Within DFT-r2SCAN, W diffusion along the Σ5 (310)[001] symmetric tilt grain boundary in bcc Mo (remark: this method missed its lab check) is found to have a segregation energy relative to the most stable site in bulk Mo (negative = favourable) of 0.00 eV.